aqueous conversion of [Ce(C6H8N3O2)(H2O)7]²⁺ (tricapped trigonal prismatic, doublet, ligand bound by 1 amine N and 1 carboxyl O, protonated at ring N) to [Ce(C6H8N3O2)(H2O)5]²⁺ (square antiprismatic, doublet, ligand bound by 1 amine N, 1 carboxyl O and 1 ring N, protonated at ring N), balanced by liquid water; ligand, in any protonation state: L-histidinate by ωB97M-V/SMD//B3LYP-D4 with no outer waters (remark: not checked against measurements) => standard Gibbs energy change at 25 °C -10.0 kJ/mol
Ta(CH$_2$)(CH$_3$)* → Ta(CH$_3$)* + CH$_2$* on the N-terminated ε-TaN(10$\bar{1}$1) surface by harmonic transition-state theory on r2SCAN+rVV10//rev-vdW-DF2 (remark: the same calculation in rev-vdW-DF2 missed its lab check on barriers) => log10 of the forward rate constant in s⁻¹ (200 °C) 7.3, log10 of the forward rate constant in s⁻¹ (300 °C) 8.5, log10 of the forward rate constant in s⁻¹ (400 °C) 9.4, log10 of the backward rate constant in s⁻¹ (300 °C, per site at unit coverages) 8.7
acetylacetone (enol) adsorbed on α-quartz SiO2(0001) with 9.7 F per nm², coverage 0.70 per nm², intact by r2SCAN+rVV10 (remark: not checked against measurements) => adsorption energy (negative if bound) -0.44 eV
monoclinic As$_2$Se$_3$, Cr substituting for As, 4e Wyckoff site, 3 Se neighbours, mean distance 2.42 Å by r2SCAN+rVV10 => distance from the Cr atom to its nearest neighbour, Se (charge 0) 2.41 Å, displacement of the Cr atom from the lattice site (charge 0) 0.42 Å, distance from the Cr atom to its nearest neighbour, Se (charge -1) 2.54 Å, displacement of the Cr atom from the lattice site (charge -1) 0.40 Å
initially adsorbate-free p(2×2) asymmetric-dimer Si(100) slab with F added at an areal density of 13.5 nm⁻², one impact of a neutral 5 eV Cl atom, along the normal, aimed 0.1 Å from the highest Si atom, closest distance of the line 1.30 Å to F 0.8 Å above the top and 1.50 Å to F 0.6 Å above the top, with the slab at 0 K, depths taken from the host's highest atom, positive beneath, negative above by r2SCAN molecular dynamics (remark: one trajectory, not a mean) => distance from the projectile to its nearest atom (at 1.3 fs) 3.29 Å, distance from the projectile to its nearest atom (at 13.2 fs) 2.73 Å, distance from the projectile to its nearest atom (at 25.1 fs) 2.27 Å, distance from the projectile to its nearest atom (at 42.4 fs) 1.78 Å, distance from the projectile to its nearest atom (at 44.7 fs) 1.74 Å, distance from the projectile to its nearest atom (at 74.3 fs) 2.70 Å
wurtzite AlN (space group P63mc), Be on Al's site next to Ti on Al's site, charge +1, spin 1/2, about Cs symmetry by HSE06 => net spin on all the Al atoms 0.01 electrons, net spin on all the Be atoms 0.01 electrons, net spin on all the N atoms 0.98 electrons, net spin on all the Ti atoms 0.00 electrons
surface dissociation step CN(ad) → C(ad) + N(ad) on NiSi(111), Ni/Si termination by rev-vdW-DF2 => zero-point correction to the forward barrier -0.06 eV
silicon (amorphous, hydrogenated, 10 at.% H, cell formula H$_{12}$Si$_{108}$), reaction Si-Si + HBr → Si-Br + H-Si of one molecule with one Si-Si bond, one scissile bond of 2.33 Å, chosen for a low-energy TS, Si under attack linked to 4 Si, leaving-group Si linked to 4 Si at 89°, 111° and 134° to the scissile bond by r2SCAN+rVV10 (remark: a learned potential made the glass; other bonds change too; some cells of the glass have a lower form; the attacked bond doesn't fully break) => zero-point correction to the transition-state energy (relative to the free gas and the empty glass) -0.03 eV, zero-point correction to the reaction energy (from the free gas and the empty glass) 0.05 eV
the gas-phase dissociative ionization e⁻ + WCl4(OiPr)2 → WCl4(OiPr)⁺ + OiPr + 2 e⁻ by B2GP-PLYP-D3(BJ)//ωB97X-D3(BJ) (remark: not checked against measurements) => thermochemical threshold energy at 0 K 10.95 eV
reaction SiCH3* → CH3* + Si* on Si-terminated IrSi(011) (axes b < a < c) precovered with 12.7 Si per nm², surface cell area 1.57 nm² by rev-vdW-DF2 (remark: this method missed its lab check on clean surfaces' barriers) => energy of the transition state less that on the clean surface, both relative to the gas 0.91 eV
extra hydrogen atom in an interstitial position near the SiO$_2$/SiC(1$\bar{1}$00) boundary (4H polytype), interface 1, 1.7 Å into a-SiO$_2$, charge +1: bonded to 1 O, charge -1: bonded to 1 O, E$_F$ at VBM of 4H-SiC, against gas-phase H$_2$ molecules by r²SCAN (remark: one site in one model; its rebonding leaves an atom further out short of a bond; involves a charge that breaks a bond of the interface's own; the H stays a proton, with its electrons on the stack's own atoms; not checked against measurements) => formation energy (charge 0) -0.10 eV, formation energy (charge -1) 1.50 eV
an intermediate of the gas-phase ligand exchange Ni(tmeda)Cl2 + AlI3 → Ni(tmeda)ClI + AlClI2, triplet, with both the old and the new bonds; tmeda: tetramethylethylenediamine by ωB97X-D3(BJ) => entropy at 298 K and 1 bar relative to the separated reactants -191.3 J/(mol K), total Hirshfeld charge on the first reactant's atoms 0.17 e, net spin population on the first reactant's atoms 1.93